Within HSE06, K3Cr11S18 (space group C2/m) is found to have a calculated band gap of 2.10 eV.
Within r2SCAN, BaLaAu10 (space group Pmmm) is found to have a lightness (L*) of 77, an a* (CIELAB colour) of 9, a CIE 1976 b* coordinate of 11 and a C*_ab of 15.
Within r2SCAN, Ag3OsBr8 (space group C222) is found to have a paramagnetic Curie temperature θ_p of -23 K.
Within r2SCAN, Y3Rh7Zn2 (space group R-3m) is found to have a lightness (L*) of 83, an a* (CIELAB colour) of 1, a CIE 1976 b* coordinate of 3 and a C*_ab of 3.
Within HSE06, Zr2Te3 (space group P21/m) is found to have a calculated electronic band gap E_g with SOC included of 0.00 eV.
Co3Si (space group P63/mmc) was studied in r2SCAN, where its Drude plasma energy ħΩ_p equals 4.81 eV, its RMS Fermi velocity equals 4.30 ×10⁵ m/s, its product of resistivity and mean free path equals 11.7 ×10⁻¹⁶ Ω m², its ω_p,min equals 4.06 eV, its maximum Drude plasma frequency equals 6.03 eV and its resistivity–mean free path product along the best axis equals 8.14 ×10⁻¹⁶ Ω m².
Within r²SCAN+rVV10, C15H15Cl5Cu5N3S3 (space group Cm) is found to have a bulk-to-shear modulus ratio of 3.04, a longitudinal elastic wave velocity (v_l) of 3.81 km s⁻¹, a S-wave velocity V_S of 1.82 km s⁻¹, an average acoustic velocity of 2.05 km s⁻¹, a Debye temp. of 267 K and a minimum lattice thermal conductivity of 0.79 W m⁻¹ K⁻¹.
Within r²SCAN+rVV10, Rb2CeThSe4 (space group P2/m) is found to have a magnetization M of 0.00 μ_B/atom.
MgHfGa6 (space group P4/mmm) was studied in r2SCAN, where its ε_1 at 633 nm equals -21 and its absorptive part ε_2 of the complex permittivity for 633 nm light equals 33.
Within r2SCAN, YAtBr2 (space group C2/m) is found to have a r²SCAN bandgap excluding SOC of 3.26 eV.
TiW (space group Pmma) was studied in r2SCAN, where its first-neighbor distance r(W–W) equals 2.69 Å and its closest Ti–W contact distance equals 2.70 Å.
ZrI2 (space group P-1) was studied in r²SCAN+rVV10 shifted to the HSE06 gap, where its calculated absorption onset energy minus bandgap equals 0.02 eV, its direct absorption onset at α = 10 μm⁻¹ equals 1.18 eV, its absorption coefficient at 589 nm from direct transitions equals 10 per μm and its photovoltaic efficiency limit of a 0.5 μm film from direct optical transitions equals 30.9 %.